Simulation summary

compound  space group  system  method  result
Ta2Si  I4/mcm  +3% biaxial strain in the (100) plane, other dimensions held  DFT-PBEsol  avg. NN distance r_NN 2.642 Å; shortest center-to-vertex distance in the Si coordination polyhedron 2.594 Å; longest Si–X distance (X = first-shell neighbor) 2.671 Å
LuTlPI  R3m  -3.6% biaxial strain in the (0001) plane, other dimensions held  PBE+D3(BJ)  avg. NN distance r_NN 2.813 Å; shortest center-to-vertex distance in the Lu coordination polyhedron 2.629 Å; longest Lu–X distance (X = first-shell neighbor) 2.629 Å
monoclinic Co₃PtSiGe  Pm, #6  same cell size and shape as Co₃NiSiGe  DFT-PBE  avg. NN distance r_NN 2.308 Å; average Pt-site bond length (13 nearest neighbors) 2.599 Å
orthorhombic CrFePtPd  Pmm2, #25  same cell size and shape as CrFePtNi  DFT-PBEsol  avg. NN distance r_NN 2.547 Å; average Pd-site bond length (12 nearest neighbors) 2.578 Å
Y2InAl2N5  R3m  on the lattice of Sc2InAl2N5  DFT-PBEsol  avg. NN distance r_NN 2.150 Å; average Y-site bond length (6 nearest neighbors) 2.265 Å
tetragonal NbFeCo₃Cu₃  P-4m2, #115  ε = -3.6% along [001], all other strain components zero  DFT-PBEsol  avg. NN distance r_NN 2.461 Å; shortest center-to-vertex distance in the Nb coordination polyhedron 2.530 Å; longest Nb–X distance (X = first-shell neighbor) 2.554 Å
hexagonal PbBe₃O₄  P-62c, #190  same cell size and shape as BaBe₃O₄  DFT-PBE  avg. NN distance r_NN 1.747 Å; average Pb-site bond length (17 nearest neighbors) 2.934 Å
Ge4SSe7  -  sheet  DFT-PBE  avg. NN distance r_NN 2.542 Å; thickness t measured between outermost atomic centres 3.090 Å; unit cell dimension a 3.584 Å; unit-cell edge length b 12.55 Å; average Ge-site bond length (6 nearest neighbors) 2.567 Å
tetragonal TiWRuAg  P4mm, #99  same cell size and shape as TiWRuCu  DFT-PBE  avg. NN distance r_NN 2.611 Å; average Ag-site bond length (14 nearest neighbors) 2.863 Å
monoclinic WMo₃O₁₂  Pm, #6  (001) in-plane biaxial strain of +2.4%, no out-of-plane cell relaxation  rVV10  avg. NN distance r_NN 1.790 Å; shortest center-to-vertex distance in the W coordination polyhedron 1.712 Å; longest W–X distance (X = first-shell neighbor) 2.216 Å
orthorhombic Ba₂OI₂  Cmmm, #65  ε = +2% along [010], all other strain components zero  DFT-PBE  avg. NN distance r_NN 3.073 Å; shortest center-to-vertex distance in the Ba coordination polyhedron 2.632 Å; longest Ba–X distance (X = first-shell neighbor) 2.632 Å
SnS₂  -  free-standing 2D crystal, uniaxial Δa/a_0 = +2%, with a the shortest lattice vector  DFT-PBEsol  avg. NN distance r_NN 2.556 Å; thickness t measured between outermost atomic centres 2.929 Å; shortest center-to-vertex distance in the Sn coordination polyhedron 2.556 Å; longest Sn–X distance (X = first-shell neighbor) 2.585 Å; in-plane transverse strain -0.489 %
Ge₂MoCrTe₆  -  free-standing 2D crystal, biaxially strained in plane by +1%  DFT-PBE  avg. NN distance r_NN 2.636 Å; thickness t measured between outermost atomic centres 3.453 Å; shortest center-to-vertex distance in the Ge coordination polyhedron 2.417 Å; longest Ge–X distance (X = first-shell neighbor) 2.646 Å
MoTaS4  -  sheet  DFT-PBE  avg. NN distance r_NN 2.436 Å; thickness t measured between outermost atomic centres 3.123 Å; unit cell dimension a 3.275 Å; unit-cell edge length b 5.682 Å; average Ta-site bond length (6 nearest neighbors) 2.461 Å
tetragonal SrAl₂TiO₆  P4/mmm, #123  same cell size and shape as SrAl₂ZrO₆  DFT-PBEsol  avg. NN distance r_NN 1.972 Å; average Ti-site bond length (12 nearest neighbors) 2.485 Å
hexagonal Ca₂Ag₂CTe  P-6m2, #187  same cell size and shape as Sr₂Ag₂CTe  DFT-PBEsol  avg. NN distance r_NN 2.711 Å; average Ca-site bond length (13 nearest neighbors) 3.333 Å